Sn3Ge2Si (space group I-4m2, tetragonal), (100) surface plane, d_slab = 6.5 Å, hydrogen termination
functional: r2SCAN meta-GGA
γ (relative to bulk and molecular H2): 0.386 J/m^2

Si3Ge2Sn (space group I-4m2, tetragonal), (100) surface plane, d_slab = 6.0 Å, hydrogen termination
functional: WC
remark: doubtful: it includes the strain energy of another functional's geometry
γ (relative to bulk and molecular H2): 0.168 J/m^2

SiSn (space group Pmna, orthorhombic), (100) surface plane, d_slab = 6.3 Å, hydrogen termination
functional: r2SCAN+rVV10
γ (relative to bulk and molecular H2): 0.301 J/m^2

ST12 Ge, (100) surface plane, d_slab = 11.9 Å, hydrogen termination
functional: PET-OMat-S (machine-learned potential)
γ (relative to bulk and molecular H2): 0.324 J/m^2

SnGe3 (space group Cmcm), (001) surface, 4.2 Å film, hydrogen-capped
functional: r2SCAN meta-GGA
γ (relative to bulk and molecular H2): 0.342 J/m^2

Si (space group C2/m), (100) surface, 12.0 Å film, hydrogen-capped
functional: DFT (PBEsol)
γ (relative to bulk and molecular H2): 0.094 J/m^2

SnGe2 (space group Imma), (001) surface, 12.0 Å film, hydrogen-capped
functional: r2SCAN meta-GGA
γ (relative to bulk and molecular H2): 0.636 J/m^2

GeSi5 (space group P2_1/m, monoclinic), (010) surface plane, d_slab = 3.9 Å, hydrogen termination
functional: DFT (PBEsol)
γ (relative to bulk and molecular H2): 0.187 J/m^2